DFT results

r2SCAN+rVV10 predicts that InThMo2N5 [R3] has a mass density of 8.53 g/cm3, a formation energy with respect to competing phases of 119 meV per atom, an E_coh of 5.80 eV atom⁻¹ and an electronic DOS g(EF) of 0.16 per eV per atom.
DFT-r2SCAN predicts that Zr7Mn2Ru2AlO2 [Imm2] has an atomic volume of 16.4 Å³/atom.
DFT-r2SCAN predicts that Hf2Sb [I4/mmm] has a theoretical energy gap of 0.00 eV.
DFT-r2SCAN gives Nb8C [P-1] a magnetic moment per atom of 0.00 μB/atom.
DFT-r2SCAN gives Zr3TaN4 [Pm-3m] a bulk modulus B of 284 GPa.
DFT-HSE06 gives Sb2Te2S [R-3m] a theoretical energy gap of 0.45 eV.
r2SCAN+U gives NiIr2O5 [Cmcm] a mass density of 9.66 g/cm3, a formation energy with respect to competing phases of 314 meV per atom and an electronic DOS g(EF) of 0.38 per eV per atom.
r2SCAN+U predicts that Cu3VO5 [P-1] has a mass density of 4.96 g/cm3, a formation energy with respect to competing phases of 41 meV per atom and an electronic DOS g(EF) of 0.19 per eV per atom.
DFT-r2SCAN predicts that SrW5Ge3 [P4/mmm] has an atomic volume of 17.7 Å³/atom.
DFT-r2SCAN gives a (203) slab of V4MnFe3 [P4/mmm] a surface energy of 2.72 J m-2.
DFT-r2SCAN gives AlTiTaO6 [P321] a theoretical energy gap of 3.39 eV.
DFT-HSE06 gives Ni2InAlO5 [P21] an atomic volume of 10.6 Å³/atom.